Q: What does PBEsol give for a 2-atom Rh cluster on bare Si(100), with buckled dimers (p(2×2)) (lowest form found, including any reaction with the surface) (remark: the same calculation in r2SCAN+rVV10 missed its lab check; an atom lies within the surface; includes the cost of raising sunken adatoms to the surface; it reacts with the surface, and a lower structure may well be missing)?
A: The binding energy per atom against isolated adatoms (positive if bound) is -0.03 eV.

Q: What does PBEsol give for Pt_5 on clean Ta-terminated θ-TaN(0001) (putative global minimum, unreacted with the surface) (remark: the same calculation in r2SCAN+rVV10 missed its lab check)?
A: The binding energy per atom against isolated adatoms (positive if bound) is -0.01 eV, the energy to detach one atom as an isolated adatom is 0.00 eV, the energy per atom relative to the bulk metal is -1.31 eV and the energy to split into adsorbed clusters of 3 and 2 atoms is 0.14 eV.

Task: estimate the PBEsol result for 3-atom tin cluster on the (0001) surface of titanium (putative global minimum, unreacted with the surface) (remark: the same calculation in r2SCAN+rVV10 missed its lab check; the program warned about an electronic state; the slab's magnetism may be an artefact).
Answer: binding energy per atom against isolated adatoms (positive if bound) 0.14 eV, energy to detach one atom as an isolated adatom 0.26 eV and binding energy per atom against free atoms (positive if bound) 4.70 eV

Task: estimate the rev-vdW-DF2 result for a 2-atom Mo cluster on hydroxylated monoclinic HfO2(-111), with 2.3 terminal OH and 2.3 bridging OH per nm² (putative global minimum, unreacted with the surface) (remark: the same calculation in r2SCAN+rVV10 missed its lab check).
Answer: binding energy per atom against isolated adatoms (positive if bound) 1.57 eV, energy to detach one atom as an isolated adatom 3.14 eV, energy per atom relative to the bulk metal 3.38 eV and binding energy per atom against free atoms (positive if bound) 3.38 eV

Task: estimate the r2SCAN+rVV10 result for a 5-atom Rh cluster on fluorinated α-Al2O3(0001), with 15.3 bridging F per nm² (lowest form found, unreacted with the surface) (remark: this method missed its lab check).
Answer: binding energy per atom against isolated adatoms (positive if bound) 2.56 eV, energy to detach one atom as an isolated adatom 3.67 eV, energy per atom relative to the bulk metal 3.03 eV, binding energy per atom against free atoms (positive if bound) 2.76 eV and energy to split into adsorbed clusters of 3 and 2 atoms 4.78 eV

Q: What does r2SCAN+rVV10 give for Ru_2 cluster on monolayer MoS2 (putative global minimum, unreacted with the surface) (remark: this method missed its lab check; a much lower form may have been missed; rests on an intact structure that is metastable against reacting with the surface)?
A: The binding energy per atom against isolated adatoms (positive if bound) is 0.39 eV, the energy to detach one atom as an isolated adatom is 0.78 eV, the energy per atom relative to the bulk metal is 3.44 eV and the binding energy per atom against free atoms (positive if bound) is 3.23 eV.

Task: estimate the rev-vdW-DF2 result for Sb_2 cluster on α-cristobalite SiO2(101) with 4.9 single silanols per nm² (putative global minimum, unreacted with the surface) (remark: the same calculation in r2SCAN+rVV10 missed its lab check).
Answer: binding energy per atom against isolated adatoms (positive if bound) 1.65 eV, energy to detach one atom as an isolated adatom 3.30 eV and binding energy per atom against free atoms (positive if bound) 1.84 eV

Q: What does rev-vdW-DF2 give for In_5 cluster on monolayer WSe2 (putative global minimum, unreacted with the surface) (remark: the same calculation in r2SCAN+rVV10 missed its lab check; a larger cell may hold a lower, longer shape)?
A: The binding energy per atom against isolated adatoms (positive if bound) is 0.69 eV, the energy to detach one atom as an isolated adatom is 0.72 eV, the binding energy per atom against free atoms (positive if bound) is 1.63 eV and the energy to split into adsorbed clusters of 3 and 2 atoms is 1.64 eV.

Q: What does rev-vdW-DF2 give for the MgO(100)-supported Pt_3 cluster (bare support) (putative global minimum, unreacted with the surface) (remark: the same calculation in r2SCAN+rVV10 missed its lab check)?
A: The binding energy per atom against isolated adatoms (positive if bound) is 0.94 eV, the energy to detach one atom as an isolated adatom is 2.00 eV and the energy per atom relative to the bulk metal is 2.31 eV.

Task: estimate the PBEsol result for a 3-atom Ni cluster on bare β-Si3N4(0001) (lowest form found, unreacted with the surface) (remark: the same calculation in r2SCAN+rVV10 missed its lab check; a cluster changed between flat and heaped in this method; its magnetic state differs between methods; the surface is metastable, as it has a lower form).
Answer: binding energy per atom against isolated adatoms (positive if bound) -0.08 eV, energy to detach one atom as an isolated adatom -0.16 eV, energy per atom relative to the bulk metal 0.42 eV and binding energy per atom against free atoms (positive if bound) 5.03 eV

Q: What does PBEsol give for a 4-atom Ta cluster on bare TiN(100) (lowest form found, unreacted with the surface) (remark: the same calculation in r2SCAN+rVV10 missed its lab check)?
A: The binding energy per atom against isolated adatoms (positive if bound) is 2.35 eV, the energy to detach one atom as an isolated adatom is 4.23 eV, the energy per atom relative to the bulk metal is 1.85 eV, the binding energy per atom against free atoms (positive if bound) is 7.08 eV and the energy to split into adsorbed clusters of 2 and 2 atoms is 3.81 eV.

Task: estimate the PBEsol result for Ir_3 cluster on monolayer MoSe2 (putative global minimum, unreacted with the surface) (remark: the same calculation in r2SCAN+rVV10 missed its lab check; rests on an intact structure that is metastable against reacting with the surface).
Answer: binding energy per atom against isolated adatoms (positive if bound) 1.04 eV and energy to detach one atom as an isolated adatom 2.53 eV

Task: estimate the RPBE result for Ru_4 adsorbed on pristine β-Mo2N(001) (putative global minimum, unreacted with the surface) (remark: the same calculation in r2SCAN+rVV10 missed its lab check; rests on an intact structure that is metastable against reacting with the surface).
Answer: binding energy per atom against isolated adatoms (positive if bound) 0.19 eV, energy to detach one atom as an isolated adatom 0.57 eV, energy per atom relative to the bulk metal 1.28 eV, binding energy per atom against free atoms (positive if bound) 4.70 eV and energy to split into adsorbed clusters of 2 and 2 atoms 1.29 eV

Task: estimate the PBEsol result for 5-atom gold cluster on the (110) surface of tungsten (putative global minimum, unreacted with the surface) (remark: the same calculation in r2SCAN+rVV10 missed its lab check).
Answer: binding energy per atom against isolated adatoms (positive if bound) 0.08 eV, energy per atom relative to the bulk metal -0.47 eV, binding energy per atom against free atoms (positive if bound) 4.20 eV and energy to split into adsorbed clusters of 3 and 2 atoms 0.18 eV

Task: estimate the r2SCAN+rVV10 result for Ru_3 adsorbed on a 2D h-BN monolayer (putative global minimum, unreacted with the surface) (remark: this method missed its lab check).
Answer: binding energy per atom against isolated adatoms (positive if bound) 1.76 eV, energy to detach one atom as an isolated adatom 3.10 eV, energy per atom relative to the bulk metal 4.02 eV and binding energy per atom against free atoms (positive if bound) 2.65 eV

Q: What does PBEsol give for a 4-atom W cluster on monolayer 1T-HfS2 (lowest form found, unreacted with the surface) (remark: the same calculation in r2SCAN+rVV10 missed its lab check; rests on an intact structure that is metastable against reacting with the surface; a cluster reacted with the surface in this method; the flat form isn't level)?
A: The binding energy per atom against isolated adatoms (positive if bound) is 0.49 eV, the energy to detach one atom as an isolated adatom is 1.63 eV, the energy per atom relative to the bulk metal is 2.97 eV, the binding energy per atom against free atoms (positive if bound) is 6.17 eV and the energy to split into adsorbed clusters of 2 and 2 atoms is 3.88 eV.

Task: estimate the RPBE result for 2-atom titanium cluster on the (110) surface of molybdenum (putative global minimum, unreacted with the surface) (remark: the same calculation in r2SCAN+rVV10 missed its lab check).
Answer: binding energy per atom against isolated adatoms (positive if bound) 0.14 eV, energy to detach one atom as an isolated adatom 0.28 eV, energy per atom relative to the bulk metal 0.00 eV and binding energy per atom against free atoms (positive if bound) 4.82 eV

Q: What does r2SCAN+rVV10 give for Au_3 supported on bare W2N(001) with the tetragonal β-Mo2N structure (putative global minimum, unreacted with the surface) (remark: this method missed its lab check; the slab's magnetism may be an artefact; the surface is metastable, as it has a lower form; the flat form isn't level)?
A: The binding energy per atom against isolated adatoms (positive if bound) is -0.17 eV, the energy to detach one atom as an isolated adatom is 0.53 eV, the energy per atom relative to the bulk metal is -0.24 eV and the binding energy per atom against free atoms (positive if bound) is 4.06 eV.

Task: estimate the RPBE result for W_5 cluster on clean Si-Co-Si-trilayer-terminated CoSi2(111) (putative global minimum, unreacted with the surface) (remark: the same calculation in r2SCAN+rVV10 missed its lab check; rests on an intact structure that is metastable against reacting with the surface).
Answer: binding energy per atom against isolated adatoms (positive if bound) -0.57 eV, energy to detach one atom as an isolated adatom -0.86 eV, energy per atom relative to the bulk metal 1.36 eV and binding energy per atom against free atoms (positive if bound) 6.30 eV

Q: What does RPBE give for a 5-atom Al cluster on Ru(0001), with a quarter layer of O in hcp hollows (2×2) (lowest form found, unreacted with the surface) (remark: the same calculation in r2SCAN+rVV10 missed its lab check; a larger cell may hold a lower, longer shape; rests on an intact structure that is metastable against reacting with the surface)?
A: The binding energy per atom against isolated adatoms (positive if bound) is 0.15 eV, the energy to detach one atom as an isolated adatom is 0.21 eV, the energy per atom relative to the bulk metal is -0.33 eV, the binding energy per atom against free atoms (positive if bound) is 3.49 eV and the energy to split into adsorbed clusters of 3 and 2 atoms is 0.46 eV.

Task: estimate the r2SCAN+rVV10 result for Ag_3 cluster on monolayer WS2 (putative global minimum, unreacted with the surface) (remark: this method missed its lab check).
Answer: binding energy per atom against isolated adatoms (positive if bound) 0.78 eV, energy to detach one atom as an isolated adatom 1.16 eV, energy per atom relative to the bulk metal 1.69 eV and binding energy per atom against free atoms (positive if bound) 1.48 eV

Q: What does PBEsol give for a cluster of 5 Al atoms on adsorbate-free Ge(100) in the p(2×2) buckled-dimer reconstruction (putative global minimum, unreacted with the surface) (remark: the same calculation in r2SCAN+rVV10 missed its lab check; a much lower form may have been missed; rests on an intact structure that is metastable against reacting with the surface; the flat form isn't level)?
A: The binding energy per atom against isolated adatoms (positive if bound) is 0.57 eV, the energy per atom relative to the bulk metal is 0.24 eV, the binding energy per atom against free atoms (positive if bound) is 3.57 eV and the energy to split into adsorbed clusters of 3 and 2 atoms is 0.02 eV.

Q: What does RPBE give for a 5-atom Co cluster on Rh(111) (lowest form found, unreacted with the surface) (remark: the same calculation in r2SCAN+rVV10 missed its lab check)?
A: The binding energy per atom against isolated adatoms (positive if bound) is 0.52 eV, the energy per atom relative to the bulk metal is 0.64 eV, the binding energy per atom against free atoms (positive if bound) is 3.71 eV and the energy to split into adsorbed clusters of 3 and 2 atoms is 1.03 eV.

Q: What does r2SCAN+rVV10 give for 5-atom tantalum cluster on the (111) surface of iridium (putative global minimum, unreacted with the surface) (remark: this method missed its lab check)?
A: The binding energy per atom against isolated adatoms (positive if bound) is -0.30 eV, the energy per atom relative to the bulk metal is 0.27 eV, the binding energy per atom against free atoms (positive if bound) is 8.03 eV and the energy to split into adsorbed clusters of 3 and 2 atoms is 0.07 eV.

Task: estimate the r2SCAN+rVV10 result for a 3-atom Sb cluster on bare AlN(10-10) (lowest form found, unreacted with the surface) (remark: this method missed its lab check).
Answer: binding energy per atom against isolated adatoms (positive if bound) 0.70 eV, energy to detach one atom as an isolated adatom 0.68 eV and binding energy per atom against free atoms (positive if bound) 3.01 eV